crystal & space group & system & functional & remark & ΔEf [eV atom⁻¹] & experimental value \\
\hline
IrCo2MoTi2Si3 & Pm & - & TM & doubtful: it includes the strain energy of another functional's geometry & -0.8 & - \\
CoTeI & P21/m & sheet, 1 layer & HSE06 & doubtful: it includes the strain energy of another functional's geometry & -0.3 & - \\
Sc2Bi2Se4TeS & C2/m & - & LAK & doubtful: it includes the strain energy of another functional's geometry & -1.0 & - \\
PbThI2Br4 & Cc & - & r2SCAN+rVV10 & - & -1.7 & - \\
β-tin nitride & - & - & PBEsol+D3 & doubtful: it includes the strain energy of another functional's geometry & 0.2 & - \\
USeO5 & P21/m & - & r2SCAN+D3(BJ) & - & -2.2 & formation enthalpy -1522 kJ/mol, or -2.2535 eV/atom (298.15 K) \\
Hg3ZnTe4 & Pmn21 & - & PBEsol & - & -0.2 & - \\
lead dioxide & I4/m & - & SevenNet-l3i5+D3(BJ) (machine-learned potential) & - & -0.8 & PbO2 (plattnerite, P42/mnm): formation enthalpy -277.4 kJ/mol (298.15 K) \\